We ran DFT (PBEsol) on Zn<sub>2</sub>BeSeTe<sub>2</sub> [#156] and found that its electron band mass is 0.12 m_e.
When Sn<sub>4</sub>SeS<sub>3</sub>Te<sub>4</sub> [#8] ([010], [100] shear strain component = +1.2%) is calculated with vdW-DF-cx, the calculated electronic band gap is 0.0 eV.
When intermetallic Ti<sub>3</sub>NbCu<sub>2</sub> [#123] is calculated with DFT-LDA, the formation energy is 0.0 eV/atom.
We ran PET-MAD-S 1.6 (machine-learned potential) on Zn<sub>2</sub>Ge<sub>2</sub>AsP<sub>2</sub>Sb [#1] and found that its lowest ω<sub>opt</sub>(Γ) (< 0 if imaginary) is 77.11 cm⁻¹.
We ran vdW-DF on CSe2 [P42/mnm] and found that its electron band mass is 1.62 m_e.
We ran DFT (PBEsol) on intermetallic Ni<sub>3</sub>PtAg<sub>5</sub> [#44] (FM ordering) and found that its atomic volume is 14 Å³ per atom.
We ran GFN1-xTB (tight binding) on B<sub>5</sub>AlP<sub>5</sub>As [#156] (uniaxial strain ε = +3% along [11-20]) and found that its atomic volume is 14 Å³ per atom.
When intermetallic CoIr<sub>4</sub>Zn [#123] is calculated with DFT (PBEsol), the longitudinal sound velocity v<sub>l</sub> (polycrystalline) is 5.109 km s⁻¹, the isotropic aggregate V<sub>S</sub> is 2.827 km s⁻¹ and the elastic Debye temperature θ<sub>D</sub> is 395.1 K.
When Si<sub>2</sub>C<sub>3</sub> [#160] (under an applied pressure of 4 GPa) is calculated with r2SCAN+rVV10, the average nearest-neighbor distance is 1.720 angstrom, the d<sub>min</sub>(C–first shell) is 1.537 angstrom and the longest center-to-vertex distance in the C coordination polyhedron is 1.884 angstrom.
When lead zirconate titanate 50/50 (Pb<sub>2</sub>ZrTiO<sub>6</sub>) [#25] (+0.75% (001) biaxial strain) is calculated with DFT (PBEsol) (remark: without LO-TO splitting), the maximum zone-center phonon frequency (no LO-TO splitting) is 702 cm⁻¹.
We ran DFT (r2SCAN) on Ag<sub>6</sub>AsPS<sub>8</sub> [#6] (remark: doubtful: the result may have an error that comes from the set-up or the analysis) and found that its mean distance between the S site and its first-shell neighbors is 2.381 angstrom.
We ran PET-OMAD-S (machine-learned potential) on Al<sub>2</sub>Ga<sub>2</sub>AsSb<sub>3</sub> [#42] (Amm2 atomic arrangement) and found that its Hill-averaged shear modulus G<sub>H</sub> is 30.39 GPa, its aggregate Young's modulus Y (VRH) is 76.82 GPa, its maximum zone-centre phonon frequency ω<sub>max</sub> of the modelled cell is 333.7 cm⁻¹, its ΔE relative to the Pmm2 configuration is -3.326 meV/atom, its VRH Poisson's ratio is 0.264 and its empirical-model Hv is 4.590 GPa.
We ran DFT (PBEsol) on sodium manganese tin selenide (Na<sub>2</sub>MnSnSe<sub>4</sub>) [#82] (uniaxial strain ε = -2.4% along [001]) and found that its largest on-site spin moment is 4.106 μ_B, its elastic strain energy is 0.201 meV/atom and its uniaxial tensile stress (negative in compression) is -0.085 GPa.
We ran rev-vdW-DF2 on TiHfS<sub>3</sub>Se [#8] (remark: without LO-TO splitting) and found that its maximum zone-center phonon frequency (no LO-TO splitting) is 332 cm⁻¹.
We ran PET-OMat-S (machine-learned potential) on CuAu-ordered Ga<sub>2</sub>PAs [#115] and found that its atomic volume is 22 Å³ per atom.
We ran rVV10 on W<sub>6</sub>VTaS<sub>12</sub>Se<sub>4</sub> [#44] and found that its magnetic moment is 0.1 μ_B/atom.